We ran r²SCAN on LiHfCuP$_2$ [P3m1] and found that its mean atomic volume is 16 Å^3/atom.